{"formula": "rutile germanium dioxide", "case": "iridium substitutional on germanium (IrGe), charge 0, spin 1/2, about D2h symmetry, nucleus: Ge with 6 O at 1.86 to 1.91 Å, 3.46 Å from the atom with the most spin, mean of 4 alike", "xc": "r2SCAN on HSE06 geometries", "⁷³Ge quadrupolar coupling constant [MHz]": 16.3, "Voronoi atomic spin population ρ [electrons]": -0.001}